r2SCAN ΔSCF on r2SCAN+rVV10 geometries run on TiO2(001) (anatase, hydroxylated, terminal OH at 4.7 nm⁻²), Hf atom (in C11H24HfN3; bonded to 3 N and 5 C, and to O of the surface) of reacted HfCp(NMe2)3 (turned into C11H24HfN3 (with H from the slab, on O)), surface coverage 0.78 nm⁻² (remark: its lab check passed, but had no case like this; the real surface's full reconstruction is left out; its calibration, in a metal, may not carry over; other products may be lower; less sure for a transition metal in a compound) finished: Hf 4f7/2 core-electron binding energy (CEBE) from the adsorbate-free substrate's vacuum level on a scale anchored to one measured line = 20.88 eV
LDA run on rutile TiO2 with 1 Mg_Ti and 1 V_O per 8-f.u. cell, lowest-energy configuration found, (110) film epitaxially strained to MoO2, space group P1, ideal rutile axes with a ≤ b, single domain at 0 K and constant strain (remark: the same calculation in r2SCAN+rVV10 missed its lab check; for one orientation of the dopants; the cell is polar, so this may be a frozen ferroelectric's response; undoped rutile TiO2 comes out much too soft) finished: out-of-plane ε_r between E = −1 and +1 MV/cm = 39.7, induced OOP polarization at 1 MV/cm (dielectrically stiffer sense) = 3.33 μC/cm², stored energy density U (E = 1 MV/cm, out of plane, stiffer polarity) = 1.63 J/cm³
harmonic transition-state theory on optB88-vdW//rev-vdW-DF2 run on H transfer from adsorbed CHNH2 to the Si/Ti-terminated C54-TiSi2(131) surface (unit cell with a < b < c) to give CHNH* and H* (remark: the same calculation in rev-vdW-DF2 missed its lab check on barriers) finished: lg(k_fwd/s⁻¹) at 200 °C = 3.5, lg(k_fwd/s⁻¹) at 300 °C = 5.1, lg(k_fwd/s⁻¹) at 400 °C = 6.3, log10 of the reverse rate constant in s⁻¹ at 300 °C, per site at unit coverages = 3.6
transition-state theory on ωB97M-V//r2SCAN+rVV10 run on hydroxylated m-ZrO2(-111) with 4.5 bridging OH/nm², reaction [C5H13O2Si]* + Hf(NMe2)4 → NMe2* + [C5H13O2Si]Hf(NMe2)3* (Hf(NMe2)4 = tetrakis(dimethylamido)hafnium) at a full inhibitor layer of trimethoxy(propyl)silane (bound by Si(nPr)(OMe)3 + H* → SiC5H13O2* + CH4O; 2.3 per nm²), 1.33 nm² surface unit cell, gas-phase pressure of 10 Pa (remark: not checked against measurements; from a constrained structure, not a true saddle; the final products' energy is unknown; with estimated vibrations) finished: log10 of the net rate per site in s⁻¹ at 150 °C, ignoring competing reactions = -43.9, log10 of the net rate per site in s⁻¹ at 250 °C, ignoring competing reactions = -37.1, log10 of the net rate per site in s⁻¹ at 350 °C, ignoring competing reactions = -32.4
rev-vdW-DF2 run on Ta(CH3O)5 adsorbed on Al-terminated Al3Ta(110) precovered with 7.5 CH3 per nm², 1.86 nm² cell (remark: this method missed its lab check on clean surfaces; an adsorbed state may be short-lived; it binds differently on the clean surface) finished: E_ads − E_ads(clean surface), positive if weaker = 2.81 eV
rev-vdW-DF2 run on BMe3 adsorbed on bare Ru(0001), coverage 0.99 per nm², intact finished: shortest bond from adsorbate H to surface Ru = 1.89 angstrom
PBEsol ΔSCF on r2SCAN+rVV10 geometries run on bare Cu(111), surface Cu atom (bonded to 9 Cu, and to Cl of the adsorbate; level with the adsorbate-free surface's top heavy atom; one of 4 alike) beside reacted POCl3 (split into Cl2OP (on Cu) and Cl (on Cu)), coverage 1.14 per nm² (remark: its lab check passed, but had no case like this; other products may be lower) finished: Cu 2p3/2 BE (vs. E_F, one-point calibration to experiment) = 932.60 eV, ΔBE(Cu 2p3/2) vs. the substrate peak = -0.21 eV
HSE06-D3(BJ)//r2SCAN+rVV10 run on amorphous SiO2 surface with 4.1 fluorine atoms per square nanometer, etch step (*O)2SiF2 + COF2(g) → (*O)SiF3 + *OCOF (COF2 breaking the Si-O back bond), fourfold-coordinated Si, initially 1.56/1.58 Å from its F neighbors and 1.60/1.61 Å from its O neighbors, 1.61 Å bond dissociates, 1.45 nm² simulation cell (remark: not checked against measurements; one patch of a glass that a learned potential made; one site of one small amorphous model; the surface is metastable, as it has a lower form) finished: E_ads = E(surface + reactant) − E(surface) − E(reactant) = -0.31 eV, reaction energy from separated reactants to product = -0.08 eV, reaction energy at the most favourable site found (product relative to separated reactants) = -0.37 eV
B2GP-PLYP-D3(BJ)//ωB97X-D3(BJ) run on F⁻ formation from gaseous AlOF2 by electron-induced ion-pair dissociation, leaving AlOF⁺ (remark: not checked against measurements) finished: thermochemical threshold at 0 K = 11.86 eV
r²SCAN run on wurtzite ZnO (space group P63mc), Ag on Zn's site, net spin 1 μB at charge 0 and 0 μB at charge -1 finished: configuration coordinate displacement ΔQ for the 0/-1 transition = 3.26 amu^½ Å, largest atom displacement on changing charge state, 0/-1 = 0.23 angstrom
rev-vdW-DF2 run on splitting of adsorbed CN into adsorbed carbon and nitrogen atoms on the (111) surface of rhodium already carrying 6.0 nitrogen atoms per square nanometer, A = 1.01 nm² (remark: this method missed its lab check on clean surfaces' barriers; the layer rearranges into a lower form than its reference; the layer has a lower arrangement that the search missed) finished: E_a,rev (from separately adsorbed products) = 1.63 eV
ωB97M-V/SMD//B3LYP-D4 run on first intermediate in the aqueous cleavage of the Si-H bond of SiH(SiH3)2-H (a cluster model of silicon) by OH⁻ with N(CH3)4⁺, 3 further explicit waters, etchant at 1 mol/L, its parts already together, associative path; at this point: adduct finished: Wiberg bond index of the Si–H bond to the leaving group = 0.89, IAO charge on the central Si atom = 0.53 e, IAO charge on the leaving H = -0.17 e, Si-O Wiberg bond order (new bond) = 0.40
rev-vdW-DF2 run on MoSe2/In2S3 heterobilayer with polar α-In2Se3-type In2S3, 2×2 top layer, 30° interlayer rotation, √3×√3 polar bottom layer strained to fit, its intrinsic dipole pointing away from MoSe2 above its sixfold side (remark: not checked against measurements; rough, as the gap is nearly or fully closed) finished: interlayer cohesive energy = 16.42 meV/Å², vdW gap d_vdW (atomic plane to atomic plane) = 3.310 angstrom
rev-vdW-DF2 with HSE06 band edges run on zinc-blende indium monoarsenide, tungsten substituting for indium, chemical potentials referenced to the elemental phases (remark: not checked against measurements) finished: formation energy ΔE_f with the Fermi level at the center of the bandgap = 2.56 eV, most stable charge state with the Fermi level at midgap = 1 e
RPBE run on Σ3 (110) twist grain boundary in bcc Fe (remark: not checked against measurements) finished: separation energy = 3.98 J/m2
GGA-PBEsol run on Ti on the Sc site at the Σ11 (113)[1-10] symmetric tilt grain boundary in L1_2 Al3Sc, solute coverage of one atom per 1.11 nm² (remark: not checked against measurements) finished: Rice-Wang strengthening energy per solute atom (positive = strengthening, negative = embrittling), solute in its most stable site on either fracture surface = 0.05 eV